crystal & space group & system & theory & remark & result \\
\hline
HNa₂PZn(100) surface & P2₁/m & 17.9 Å thin film & PBEsol+D3(BJ) & - & valence band maximum below the vacuum level 2.28 eV \\
Au₄Br₈Li₃Na & R-3m & - & vdW-DF2 & - & directional harmonic mean hole mass ⟨1/mh*⟩⁻¹ 1.473 m0 \\
CrN₃TiZr & I4mm & - & r2SCAN+rVV10 & - & density of states N(E) averaged over approximately EF ± 0.2 eV 0.364 states/eV per atom; spin polarization near EF 5.21 %; largest local magnetic moment (spin contribution) 2.595 Bohr magnetons \\
Ge₆Nb₂W & C222 & - & mBEEF & - & density of states N(E) averaged over approximately EF ± 0.4 eV 0.349 states/eV per atom \\
Co₄FePt & P6/mmm & - & HSE06 & - & computed Eg 0.00 eV \\
CGe₃ & - & (11-20)-oriented film, ≈7-Å-thick layer, film plane {110} in the underlying cubic frame & PBEsol & - & density of states N(E) averaged over approximately EF ± 0.2 eV 0.443 states/eV per atom \\
Sb₂Sc₃Zr & P-4m2 & - & HSE06 & - & density of states N(E) averaged over approximately EF ± 0.4 eV 0.544 states/eV per atom \\
Ge₂La₃Ni₂(100) surface & Immm & 8.5 Å thin film & N12 & - & workfunction 2.74 eV \\
CuInSe₃Sr(010) surface & P2₁/m & 6.1 Å thin film & HISS+SOC & - & valence band maximum below the vacuum level 5.21 eV \\
CuNi₅Se₈ & F-43m & Sn_{Ni} (4-fold site), with 20% tin & LDA & - & density of states N(E) averaged over approximately EF ± 0.4 eV 0.556 states/eV per atom \\
BaSrTi₂O₆ (BST50) & R3m & - & HSE06 & doubtful & directional harmonic mean hole mass ⟨1/mh*⟩⁻¹ 1.421 m0 \\
TlSe-type In₀.₅Ga₀.₅Se & - & - & r²SCAN & - & density of states N(E) averaged over approximately EF ± 0.2 eV 0.088 states/eV per atom \\
AlZnZr₂ & I4/mmm & Pb_{Al}, 1 in every 8 substituted & PBEsol & - & energy of substitution 0.53 eV \\
Hf₂PtSe₄Te₂ & Cm & nanosheet, 1 monolayer & TASK & doubtful & valence band maximum below the vacuum level 4.94 eV \\
GeNbPt(11-20) surface & P-6m2 & 10.8 Å thin film & PBEsol & - & specific surface energy 1.77 J m-2 \\
Al₃CuNi₃(11-20) surface & R3m & 6.7 Å thin film & PBEsol & - & density of states N(E) averaged over approximately EF ± 0.2 eV 1.105 states/eV per atom \\